Calculated properties

1. rhombohedral HgMnCl4 (R-3m): r2SCAN+rVV10 formation enthalpy -1.2 eV atom⁻¹
2. tetragonal LiSr2Cu2O2Se2 (I4/mmm): r2SCAN+rVV10 magnetic moment 0.0 μB per atom